Simulation summary

| crystal | symmetry | method | result |
|---|---|---|---|
| Rh2HfAl | P4/mmm | r²SCAN | interband ε_2 at 0.5 eV 13; interband ε_2 at 0.75 eV 17; interband ε_2 at 1 eV 19; interband ε_2 at 1.25 eV 24; interband ε_2 at 1.5 eV 23; interband ε_2 at 2 eV 14 |
| VNiRuIr | Pmmm | r²SCAN | interband ε_2 at 0.5 eV 40; interband ε_2 at 0.75 eV 62; interband ε_2 at 1 eV 75; interband ε_2 at 1.25 eV 69; interband ε_2 at 1.5 eV 68; interband ε_2 at 2 eV 55 |
| La2ScNiIr2Sn3 | Amm2 | r²SCAN | interband ε_2 at 0.5 eV 45; interband ε_2 at 0.75 eV 30; interband ε_2 at 1 eV 28; interband ε_2 at 1.25 eV 27; interband ε_2 at 1.5 eV 28; interband ε_2 at 2 eV 22 |
| GdNi4B | P6/mmm | r²SCAN | interband ε_2 at 3 eV 11; interband ε_2 at 5 eV 7.1 |
| ZrCuInGa | Pmmm | r²SCAN | interband ε_2 at 3 eV 16; interband ε_2 at 5 eV 13 |
| ErZnGa | P63mc | r²SCAN | interband ε_2 at 3 eV 12; interband ε_2 at 5 eV 9.7 |
| YAu8Al4 | I4/mmm | r²SCAN | interband ε_2 at 0.5 eV 105; interband ε_2 at 0.75 eV 54; interband ε_2 at 1 eV 53; interband ε_2 at 1.25 eV 34; interband ε_2 at 1.5 eV 25; interband ε_2 at 2 eV 18 |
| Ca2NiAl4Sn2 | I4/mmm | r²SCAN | interband ε_2 at 0.5 eV 24; interband ε_2 at 0.75 eV 23; interband ε_2 at 1 eV 11; interband ε_2 at 1.25 eV 10; interband ε_2 at 1.5 eV 10; interband ε_2 at 2 eV 22 |
| Co3InB | Pm-3m | r²SCAN | interband ε_2 at 0.5 eV 25; interband ε_2 at 0.75 eV 29; interband ε_2 at 1 eV 42; interband ε_2 at 1.25 eV 44; interband ε_2 at 1.5 eV 35; interband ε_2 at 2 eV 16 |
| La2IrPt4Ga3 | P-4m2 | r²SCAN | interband ε_2 at 3 eV 10; interband ε_2 at 5 eV 9.3 |
| BaCu2AlSe4 | I222 | r2SCAN+rVV10 | interband ε_2 at 3 eV 1.8; interband ε_2 at 5 eV 6.6 |
| ordered BaMg0.25Zn0.75 | P4/mmm | r²SCAN | interband ε_2 at 3 eV 4.7; interband ε_2 at 5 eV 2.2 |
| YMg4Ga2 | P42/mnm | r²SCAN | interband ε_2 at 0.5 eV 71; interband ε_2 at 0.75 eV 47; interband ε_2 at 1 eV 34; interband ε_2 at 1.25 eV 29; interband ε_2 at 1.5 eV 32; interband ε_2 at 2 eV 23 |
| LiHoSn | P63mc | r²SCAN | interband ε_2 at 3 eV 10; interband ε_2 at 5 eV 9.7 |
| Zr2InGa2 | P4/mbm | r²SCAN | interband ε_2 at 0.5 eV 36; interband ε_2 at 0.75 eV 32; interband ε_2 at 1 eV 27; interband ε_2 at 1.25 eV 24; interband ε_2 at 1.5 eV 23; interband ε_2 at 2 eV 20 |
| CaNiGa3 | Cmcm | r²SCAN | interband ε_2 at 3 eV 14; interband ε_2 at 5 eV 7.7 |